First-principles data

Crystal, Space group, Case, Functional, Remark, Result
In5S5Cl, P21/m, -, GGA-PBE, -, shortest distance from S to its first shell of neighbours 2.540 Å; longest distance from S to its first shell of neighbours 2.706 Å
Cu1 Ga1 S1 Se1, "Cc, no. 9", -, GGA-PBE, -, shortest distance from S to its first shell of neighbours 2.292 Å; longest distance from S to its first shell of neighbours 2.347 Å
Mo4S5Se3, Pm, -, PBE+D3(BJ), -, shortest distance from S to its first shell of neighbours 2.395 Å; longest distance from S to its first shell of neighbours 2.407 Å
Ga1 In1 S3, "Cm, no. 8", -, LDA, -, shortest distance from S to its first shell of neighbours 2.288 Å; longest distance from S to its first shell of neighbours 2.671 Å
In4 S3 Te3, "Cm, no. 8", -, PBE+D3(BJ), -, shortest distance from S to its first shell of neighbours 2.472 Å; longest distance from S to its first shell of neighbours 2.714 Å
BiSb3S6, -, "sheet, +1.6% biaxial strain in its plane", LDA, doubtful, shortest distance from S to its first shell of neighbours 2.515 Å
Cd4SeSTe2, Pm, -, r²SCAN, -, shortest distance from S to its first shell of neighbours 2.550 Å; longest distance from S to its first shell of neighbours 2.630 Å
Fe2 Ge1 S2 Se1, "Pc, no. 7", -, GGA-PBEsol, -, shortest distance from S to its first shell of neighbours 2.117 Å; longest distance from S to its first shell of neighbours 2.379 Å
Pt3 S2 Se4, "C2/m, no. 12", -, PBE+D3(BJ), -, shortest distance from S to its first shell of neighbours 2.411 Å; longest distance from S to its first shell of neighbours 2.411 Å
In3Ag5S4, Cm, -, GGA-PBEsol, -, shortest distance from S to its first shell of neighbours 2.343 Å; longest distance from S to its first shell of neighbours 2.790 Å
Mo4 S7 Se1, "Cm, no. 8", -, r²SCAN+D3(BJ), -, shortest distance from S to its first shell of neighbours 2.392 Å; longest distance from S to its first shell of neighbours 2.405 Å
Mg1 S4 Zn3, "Pm, no. 6", -, GGA-PBEsol, -, shortest distance from S to its first shell of neighbours 2.302 Å; longest distance from S to its first shell of neighbours 2.441 Å